Simulation summary

Calculations on trigonal RaCoIO$_6$ [P312, trigonal] with r2SCAN shifted to the HSE06 gap yield a refractive index perpendicular to the c axis at 589 nm of 1.99 and a c-axis refractive index at 589 nm of 1.87.

Calculations on Rb3AmV2O8 [P-3m1] with r2SCAN shifted to the HSE06 gap yield a refractive index perpendicular to the c axis at 589 nm of 1.87 and a c-axis refractive index at 589 nm of 1.86.

Calculations on RbK2BiCl6 [R3] with r2SCAN+rVV10 shifted to the HSE06 gap yield a refractive index perpendicular to the c axis at 589 nm of 1.75 and a c-axis refractive index at 589 nm of 1.74.

Calculations on monoclinic Au$_2$ZrTe$_3$ [C2/m, monoclinic] with r2SCAN+rVV10 shifted to the HSE06 gap yield a refractive index n$_b$ at 589 nm of 3.93, a refractive index at 589 nm normal to the ab plane of 4.06 and an a-axis refractive index at 589 nm of 4.31.